First-principles data

| Formula | Symmetry | System | Method | Result | experimental value |
|---|---|---|---|---|---|
| Ca1 Ga1 Si1 | P$\bar{6}$m2 | wavelength: 480, thickness: 10 | r2SCAN, for the best-conducting or the mean polarisation | photon energy at which transitions between bands give an ε2 of 1 for the best-conducting or the mean polarisation 0.83 eV | - |
| Li2 O13 Si6 | C2 | - | r2SCAN+rVV10 | lowest optical vibration at Γ 52 cm⁻¹; highest vibration at Γ, with the longitudinal shift 1245 cm⁻¹ | - |
| Bi2 Lu1 O6 Y1 | R3 | - | r2SCAN+D4 | volume 15 Å³ per atom | - |
| Cu1 Pd1 Se5 Tl1 | P2$_{1}$/m | - | an optimally tuned hybrid with spin-orbit coupling | theoretical band gap 1.3 eV | - |
| Au2 Cs1 F7 | P1 | - | HSE | theoretical least direct gap 4.01 eV | - |
| Cl4 Cs5 N3 | P4/mmm | - | HSE | theoretical band gap 5.3 eV | - |
| B2 Ca1 Rh3 | P6/mmm | - | anisotropic Eliashberg theory in PBEsol | superconducting temperature by anisotropic Eliashberg theory 0.0 K | - |
| Pd3PbH | Pm-3m | - | r²SCAN | energy of formation -0.2 eV per atom | - |
| In1 N3 Ti4 | P6$_{3}$/mmc | - | r2SCAN, from the Fermi surface | mean plasma frequency 1.43 eV | - |
| cesium pentatitanate | C2/m | - | r²SCAN | net moment 0.0 μB per atom | - |
| silicon monophosphide | Fm$\bar{3}$m | - | GGA-PBEsol | energy of formation -0.1 eV per atom | SiP (Cmc21): formation enthalpy = -62 kJ/mol (298 K, relative to white phosphorus) |
| lithium monoarsenide | P2$_{1}$2$_{1}$2$_{1}$ | - | r²SCAN | mean electron mass 0.67 electron masses | - |